MgNdPtGe2 [I-4m2] by PBEsol+SOC => density of states within about 0.2 eV of the Fermi level 1.196 states/eV per atom, largest spin moment on one atom 3.017 μB, largest orbital moment on one atom, in size 2.321 μB
ordered Cs0.75Rb1.25Se [Pm] by HLE16 => mean electronic relative permittivity 2.955, long-wavelength refractive index (mean over directions) 1.719
TiSi2C3 [P63mc], +2% uniaxial deformation along [0001] by SOGGA11 => calculated band gap 1.0 eV
NiAuIn4 [P4/mmm] by HSE06 => density of states within about 0.2 eV of the Fermi level 0.290 states/eV per atom
zinc-blende BeS [F-43m] by HSE06 => calculated band gap 4.2 eV; vs measured: band gap = 5.5 eV
Mo3N [R-3c] by HISS => volume 13 Å³ per atom
LaOH [F-43m] by r2SCAN+D3(BJ) => formation energy -2.4 eV per atom
2H-NbSe2 [P63/mmc], (0001)-plane biaxial strain: +4.5% by r2SCAN+D3(BJ) (remark: without LO-TO splitting) => highest zone-center phonon 262 cm⁻¹
MgAgO2 [Cmmm] by MACE-MPA-0 (machine-learned potential) (remark: without LO-TO splitting) => highest zone-center phonon 482 cm⁻¹
La3SbBiAs [C2/c], under 0.5 GPa pressure by r2SCAN => volume 34 Å³ per atom
SrCu2SiSSe3 [P1] by PBEsol => volume 22 Å³ per atom
BaAuZnIn [R3m] by BLYP => density of states within about 0.2 eV of the Fermi level 0.839 states/eV per atom, mean Fermi velocity 3.827 10⁵ m/s
CeTeH [P63/mmc] by PBEsol => density of states within about 0.2 eV of the Fermi level 2.352 states/eV per atom, spin polarisation near the Fermi level 96.03 %, shear modulus (Hill average) 49.93 GPa, Young's modulus (Hill average) 119.8 GPa, elastic constant C11 127.7 GPa, elastic constant C12 33.51 GPa
MgYSn2 [P4/mmm] by LDA => volume 23 Å³ per atom
β-Nb2N by MS-PBEl => density of states within about 0.4 eV of the Fermi level 0.417 states/eV per atom
Rb2AuCl [Cmcm], [010] axis strained by +2.4%, remaining dimensions unchanged by PBEsol => calculated smallest direct gap 0.182 eV
In5AlAs6 [P3m1], -1.5% uniaxial strain along [1-100] by PBEsol => volume 27 Å³ per atom
ordered NaBr0.75I0.25 [Pm-3m] by HSE06 => lattice constant a 6.137 Å, density 3.294 g/cm³, mean distance to the nearest neighbour 3.069 Å, mean distance from Na to its 6 nearest neighbours 3.069 Å
RuCo3 [R-3m] by r2SCAN => volume 12 Å³ per atom
Ba2Ag [I4/mmm] by WC => density of states within about 0.2 eV of the Fermi level 1.057 states/eV per atom, mean Fermi velocity 3.620 10⁵ m/s
T′-phase La2CuO4, (001)-plane biaxial strain: +1% by PBEsol (remark: doubtful) => resistivity from phonons at 300 K (along c) 24420 μΩ cm
Cs2CaCd2Se4 [C2/m], -1% biaxial strain in the (010) plane by DD-r2SCANH => calculated band gap 3.2 eV
ScSb2Se2S2Br [C2/m], -2% uniaxial deformation along [010] by rVV10 => energy relative to the unstrained cell 2.501 meV/atom, uniaxial stress, positive in tension -1.565 GPa
Ti2Sn [P63/mmc], under 12 GPa pressure by PBEsol (remark: doubtful: the average over energy may be far from the value at the Fermi level itself, and can even change the other way) => density of states within about 0.2 eV of the Fermi level 0.514 states/eV per atom